With r2SCAN+rVV10, we obtain for Al substituting for Ni at the coincidence interface of Pnma NiSi(010) with two sheets of graphene (one solute atom per 1.13 nm², matched at 4:21 surface cells, rotated by 12.6°, graphene strained by 2.4% and 1%) (remark: not checked against measurements; an idealized interface, with no sites tried inside the graphene) a segregation energy from a substitutional site in bulk NiSi (negative if bound) (most stable site) of -2.05 eV. Calculations on an O atom (bonded to 1 In and 2 Ga; 3.09 Å from the defect) (the higher in coupling of 2 such) at an O vacancy with one H 2.7 Å away (charge -1; as H on metal; the missing O was bonded to 1 Ga and 2 Zn; the metals nearest to the vacant site are Ga at 1.4 Å, Zn at 1.8 Å, Ga at 2.9 Å, Zn at 3.4 Å and Ga at 3.7 Å) in underdense amorphous InGaZnO$_{4}$ of density 5.53 g/cm³ with r2SCAN (remark: such values missed their lab check; a learned potential made the glass; metals trap two of the electrons, and in HSE06 such forms are almost never as stable as charge +1) yield a quadrupole coupling C_Q of ¹⁷O of 5.67 MHz and a field-gradient asymmetry η of 0.56. Calculations on Ru (space group Fm$\bar{3}$m) (strained along the (110) plane normal, no lateral cell relaxation) with r2SCAN (remark: run without spin, though a magnetic state lies lower at the highest stress) yield a stiffness of the softest long-wavelength acoustic wave (at 3% tensile strain) of 110.7 GPa. With HSE06 ΔSCF on r2SCAN+rVV10 geometries, we obtain for an S atom (bonded to H and C, and to Hf of the surface) of intact adsorbed EtSH on hydroxylated monoclinic HfO2(-111), with 2.3 terminal OH, 2.3 bridging OH and 2.3 H2O per nm² (coverage 0.76 per nm²) (remark: its lab check passed, but had no case like this) a core-level S 2p3/2 binding energy (from the vacuum level of the adsorbate-free surface, calibrated to one measured line) of 168.77 eV. With r2SCAN with semicore states, we obtain for the 72 Ga atoms in amorphous Ga2O3 (defect-free, quenched sample 6) (remark: such values missed their lab check; a learned potential made the glass) a mean size of the quadrupole coupling C_Q of ⁷¹Ga (over all) of 18.4 MHz, a mean size of the quadrupole coupling C_Q of ⁷¹Ga (over the 37 bonded to 4 O) of 18.4 MHz, a mean size of the quadrupole coupling C_Q of ⁷¹Ga (over the 31 bonded to 5 O) of 19.0 MHz and a mean size of the quadrupole coupling C_Q of ⁷¹Ga (over the 4 bonded to 6 O) of 13.3 MHz. Calculations on the Si$_{C}$–v$_{C}$ complex in cubic diamond (C) (paramagnetic S = 1/2 center, net charge -1, roughly C2h geometry) with PBEsol on HSE06 geometries yield a net spin on all the C atoms of 0.96 electrons and a net spin on all the Si atoms of 0.04 electrons. Calculations on the reaction Zr(C2H4)Cp2Cl* → ZrCp2Cl* + C2H4* on Al-terminated D023-ZrAl3(110) with harmonic transition-state theory on r2SCAN+rVV10//rev-vdW-DF2 (remark: the same calculation in rev-vdW-DF2 missed its lab check on barriers; a lower path, on which other bonds change too, may exist; the barrier may be far too high, as the path may not begin at the reactant's lowest pose) yield a log10 of the forward rate constant in s⁻¹ (200 °C) of 5.1, a log10 of the forward rate constant in s⁻¹ (300 °C) of 6.3, a log10 of the forward rate constant in s⁻¹ (400 °C) of 7.2 and a log10 of the backward rate constant in s⁻¹ (300 °C, per site at unit coverages) of 2.2. Calculations on gaseous As(tBu)Cl2 (name: (tert-butyl)dichloroarsine) with binary-encounter-Bethe (BEB) theory on Hartree-Fock orbitals with an ωB97M-V threshold (remark: this method missed its lab check) yield a peak total electron-impact ionization cross section of 19.8 Å².